Computed values

With scalar-relativistic r2SCAN, we obtain for an isolated neutral He–I atom pair (lowest-energy electronic solution found, interaction potential in units of the bare nucleus–nucleus Coulomb energy) (remark: not checked against measurements) a screening function Φ(R = 0.1 Å) of 0.465, a screening function Φ(R = 0.125 Å) of 0.402, a screening function Φ(R = 0.15 Å) of 0.353, a screening function Φ(R = 0.2 Å) of 0.282, a screening function Φ(R = 0.25 Å) of 0.227 and a screening function Φ(R = 0.3 Å) of 0.182. Calculations on the elementary step NH$_{2}$NH* → NH$_{2}$N* + H* on β-Mo$_{2}$N(001) (Mo/N termination) with optB88-vdW//rev-vdW-DF2 (remark: the same calculation in rev-vdW-DF2 missed its lab check) yield an intrinsic activation energy of the surface step, from the adsorbed reactant of 1.30 eV. With r2SCAN + harmonic transition-state theory, we obtain for a •N≡Ga3 center near the SiO$_{2}$ interface with polar GaN surfaces (1.0 Å into the GaN from interface 2, the N face, (000-1), of GaN against SiO2, total charge 0, reaction: N• + H2 → N-H + H) (remark: one path at one site in one model; the reactants have a lower arrangement; only H's modes are counted; no tunnelling; not checked against measurements) a hydrogen/deuterium rate ratio of the forward reaction at 125 °C of 3.0 and a hydrogen/deuterium rate ratio of the forward reaction at 400 °C of 2.3. With LAK on r2SCAN geometries, we obtain for 4H-SiC (P63mc) with Bi on 2.78% of the C sites (1.3×10²¹ cm⁻³) (periodic array of neutral dopants, site beside 4 Si (hexagonal), at the undoped r2SCAN lattice, site symmetry 3m, no spin-orbit coupling) (remark: not checked against measurements; another form is close in energy, and other methods may prefer it; its carriers are neither clearly free nor bound; the valence band edge is ill-defined) a calculated mean energy of the lowest minority-spin impurity band in the gap (above the valence band edge) of 0.34 eV, a calculated bottom of the lowest minority-spin impurity band in the gap (above the valence band edge) of 0.10 eV, a calculated top of the lowest minority-spin impurity band in the gap (above the valence band edge) of 1.03 eV, an electron filling of the lowest-energy minority-spin impurity band in the bandgap of 100 %, a share on Bi of the lowest minority-spin impurity band in the gap of 30 % and a neighbor-atom character around Bi of the lowest in-gap impurity band in the minority-spin channel of 15 %. With r2SCAN meta-GGA, we obtain for Ti-doped InGaZnO$_{4}$ (R3m, 6.25% of In sites, 7.7×10²⁰ cm⁻³) (crystal with Ga and Zn in separate layers, periodic array of neutral dopants, at the undoped r2SCAN lattice, site symmetry 3m) (remark: not checked against measurements) a mean nearest-neighbour distance of titanium of 2.019 angstrom, a shortest bond length around Ti of 1.960 angstrom, a maximum nearest-neighbor (NN) distance d$_{max}$ of Ti of 2.078 angstrom, a Ti off-center displacement of 0.09 angstrom and an average first-shell distance around the replaced atom in the undoped lattice of 2.188 angstrom. Calculations on an isolated pair of neutral Mg and Ar atoms (lowest electronic state found, relative to the separate atoms) with scalar-relativistic PBE0 (remark: not checked against measurements) yield a potential energy of interaction with the atoms 2.6 Å apart of 0.505 eV, a potential energy of interaction with the atoms 2.8 Å apart of 0.316 eV, a potential energy of interaction with the atoms 3 Å apart of 0.193 eV, a potential energy of interaction with the atoms 3.25 Å apart of 0.098 eV, a potential energy of interaction with the atoms 3.5 Å apart of 0.045 eV and a potential energy of interaction with the atoms 3.75 Å apart of 0.017 eV. With r2SCAN meta-GGA, we obtain for an H atom (neighbours Zn at 1.63 Å (which has 3 O), Zn at 1.78 Å (2 O); nearest O at 2.78 and 2.92 Å) at an O vacancy holding one H (charge -1; as H on metal; the missing O was bonded to 4 Zn; nearest metals Zn at 1.8 Å, Zn at 1.9 Å, Zn at 2.2 Å, Zn at 2.8 Å and Zn at 3.4 Å) in In-Zn-O in the amorphous phase (In:Zn at. ratio 1:5) (remark: such values missed their lab check, which had only other elements; a learned potential made the glass; it may ionize in a larger cell; metals trap two of the electrons, and in HSE06 such forms are almost never as stable as charge +1) a nuclear quadrupole coupling constant C_Q of ²H of 0.066 MHz and a quadrupole asymmetry parameter η of 0.25. With rev-vdW-DF2, we obtain for the reaction RhO(chd)* → Rh(chd)* + O* on Rh(211) (chd: 1,3-cyclohexadiene) (remark: this method missed its lab check) an intrinsic activation energy of the surface step, from the adsorbed reactant of 0.15 eV. Calculations on H2 adsorbed on amorphous Ta$_{2}$O$_{5}$ slab with a surface OH density of 4.7 nm⁻² bearing the O-Ru(CO)$_{3}$(tmm·H)* species from addition of Ru(tmm)(CO)$_{3}$ to O-H* (in-plane cell area 1.27 nm²) with optB88-vdW//r2SCAN+rVV10 (remark: not checked against measurements; one patch of a glass that a learned potential made; the slab has a lower form) yield a non-dissociative adsorption energy (negative if bound) of -0.29 eV. Calculations on a single Mn adatom on bare TiN(100) (unreacted with the surface) with DFT (PBEsol) (remark: the same calculation in r2SCAN+rVV10 missed its lab check) yield a binding energy relative to the free atom (positive = bound) of 1.85 eV. Calculations on a substrate-free film of 6 cation layers cut parallel to (001) from crystalline SnO$_{2}$ of the α-PbO$_{2}$ structure type (Pbcn) (Miller indices referred to a 4.7 × 5.7 × 5.2 Å cell, clean surface) with r2SCAN+rVV10 (remark: not checked against measurements) yield a mean cation Bader charge Q$_{B}$ in cation layer 1 from the surface, averaged over the upper and lower faces of 2.47 e, a mean cation Bader charge Q$_{B}$ in cation layer 2 from the surface, averaged over the upper and lower faces of 2.59 e and a mean cation Bader charge Q$_{B}$ in cation layer 3 from the surface, averaged over the upper and lower faces of 2.59 e. Calculations on SiClI$_{3}$(a) → SiClI$_{2}$(a) + I(a) on the Si-terminated (111) face of NiSi$_{2}$ with harmonic transition-state theory on r2SCAN+rVV10//rev-vdW-DF2 (remark: the same calculation in rev-vdW-DF2 missed its lab check on barriers) yield a decadic logarithm of the forward rate coefficient in s⁻¹ at 200 °C of 8.2, a decadic logarithm of the forward rate coefficient in s⁻¹ at 300 °C of 9.1, a decadic logarithm of the forward rate coefficient in s⁻¹ at 400 °C of 9.7, a lg(k$_{rev}$/s⁻¹) at 300 °C, site-normalised, unit coverages of -3.4 and a log10 of the reaction probability per gas-surface collision at 300 °C of -2.6. Calculations on an F atom (bonded to Si of the surface) of reacted CF3 (split into CF2 (on Si) and F (on Si)) on clean NiSi(010) surface (indexed in Pnma with b as the shortest axis) (coverage = 0.89/nm2) with PBEsol ΔSCF on r2SCAN+rVV10 geometries (remark: not checked against measurements; the thin slab distorts; the surface is metastable, as it has a lower form; other products may be lower) yield a ΔBE(F 1s) vs. F bonded to H in HF(g) (adsorbate-free surface work function Φ added) of -4.64 eV. With DFT-LDA, we obtain for GaN with dual cation substitution by Zn (8.33%) and Nb (4.17%) in the layered-hexagonal (h-BN-type) phase, layers held planar (fully relaxed Ga$_{42}$Zn$_{4}$Nb$_{2}$N$_{48}$ supercell, one special quasi-random structure) (remark: not checked against measurements) a lattice parameter a of 3.291 angstrom and a c lattice parameter of 4.695 angstrom. With harmonic transition-state theory on optB88-vdW//rev-vdW-DF2, we obtain for RuOF₄(ads) → RuF₄(ads) + O(ads) on the Ru(0001) surface (remark: the same calculation in rev-vdW-DF2 missed its lab check on barriers; the saddle has no imaginary mode on a rigid slab) a decadic logarithm of the forward rate coefficient in s⁻¹ at 200 °C of 12.3, a decadic logarithm of the forward rate coefficient in s⁻¹ at 300 °C of 12.4, a decadic logarithm of the forward rate coefficient in s⁻¹ at 400 °C of 12.4, a lg(k$_{rev}$/s⁻¹) at 300 °C, site-normalised, unit coverages of 4.7 and a log10 of the reaction probability per gas-surface collision at 300 °C of 0.0. With rev-vdW-DF2, we obtain for the reaction HCl* → Cl* + H* on Si-terminated C54-TiSi2(111) precovered with 10.3 Cl per nm² (1.36 nm² cell) (remark: not checked against measurements; the surface itself rearranges; the layer rearranges into a lower form than its reference; an adsorbed state may be short-lived; the layer has a lower arrangement that the search missed; may include a further rebuilding of the surface) a reaction energy for separately adsorbed reactants and products of -0.68 eV. Calculations on the reaction O-H* + Ru(tmm)(CO)3 → O-Ru(CO)3(tmm·H)* (Ru(tmm)(CO)3 = tricarbonyl(trimethylenemethane)ruthenium) at a full inhibitor layer of (3-aminopropyl)triethoxysilane (bound by APTES + H* → SiC7H18NO2* + C2H6O; 1.4 per nm²), less one molecule per cell, on amorphous SiO$_{2}$ with 4.1 OH/nm² (in-plane cell area 1.45 nm²) with optB88-vdW//r2SCAN+rVV10 (remark: not checked against measurements; one patch of a glass that a learned potential made; the slab has a lower form) yield a ΔE$_{rxn}$ (separated reactants → adsorbed products) of -1.05 eV. With B3LYP-D4/C-PCM, we obtain for the first transition state in the aqueous cleavage of the Si-N bond of Si(NH2)3-NH2 (a cluster model of silicon nitride) by H2F3⁻ (3 further explicit waters, etchant at 1 mol/L, associative path; at this point: Si-F forms) a r(Si–N_leaving) of 1.854 angstrom, an unsigned wavenumber of the imaginary mode of 149 cm^-1, a Si-F distance (forming bond) of 2.385 angstrom and an angle between the forming bond and the leaving-group bond of 75 °. Calculations on V_O at the 180° (110) domain wall in orthorhombic Pca2_1 Hf$_{0.5}$Zr$_{0.5}$O$_{2}$ (with the tetragonal pattern reversed and the polar layers in register, cations ordered in planes that alternate along c, charge 0, defect at (0.25, 0.25, 0.25) of the non-polar parent's cell, 4-fold O site, one defect per 74 Å² of wall) with r2SCAN on r2SCAN+rVV10 geometries (remark: not checked against measurements) yield a binding energy of the defect to the domain wall, positive for attraction of 0.037 eV and a magnitude of ΔE between the domains on either side of the wall of 0.028 eV. With DFT-LDA, we obtain for cation-codoped polar orthorhombic ZrO$_{2}$ containing Sr (3.12% of cation sites) and Mo (3.12% of cation sites) (σ = 0, Zr$_{30}$SrMoO$_{64}$ SQS (one configuration), monodomain, direction 1 = longest axis, direction 3 = +P defined from the fluorite structure) (remark: not checked against measurements) a stress-form piezoelectric constant (e33) of -1.95 C/m², a stress-form piezoelectric constant (e31) of -1.66 C/m², a stress-form piezoelectric constant (e32) of -1.79 C/m², a stress-form piezoelectric constant (e15) of -0.19 C/m² and a stress-form piezoelectric constant (e24) of 0.84 C/m². Calculations on gaseous GaMe2(OMe)⁺ (doublet, cation of: methoxodimethylgallium) with ωB97X-D3(BJ) yield a zero-point vibrational energy of 3.025 eV. Calculations on I⁺ fragment ion production via e⁻ + SnHI$_{2}$ → SnHI + I⁺ + 2e⁻ in the gas phase with B2GP-PLYP-D3(BJ)//ωB97X-D3(BJ) (remark: not checked against measurements) yield a thermochemical threshold at 0 K of 11.65 eV. With LAK on r2SCAN geometries, we obtain for an O atom (bonded to 1 Ga and 2 Zn; 2.39 Å from the defect) at interstitial H (charge +1; as a hydroxyl; nearest metals In at 2.6 Å, Zn at 2.7 Å, Zn at 2.7 Å, Zn at 2.7 Å and Ga at 3.3 Å) in low-density a-InGaZnO$_{4}$ model with ρ = 5.24 g·cm⁻³ (remark: such values missed their lab check; a learned potential made the glass) an oxygen-17 quadrupolar coupling C_Q of 4.81 MHz. With TASK, we obtain for an O vacancy near the interface of amorphous HfO2 on monolayer MoS2 (5.2 Å into the amorphous HfO2 from interface 1, at a site bonded to 4 Hf) (remark: one site in one model; a nearby site is lower; a lower state of another sort isn't counted; not converged with the cell's size; a lower structure may be missing; the same calculation in HSE06 missed its lab check) an effective electron correlation energy, U_eff, of the defect in charge state +1 of -0.68 eV.